## Ba2CuZrN3 [P4/mmm, No. 123]
r2SCAN results
remark: the magnetic order is undecided
net magnetic moment μ: 0.0 Bohr magnetons per atom

## TiMn3Al2Ge2 [P-4m2, No. 115]
r2SCAN results
volume: 14 Å³ per atom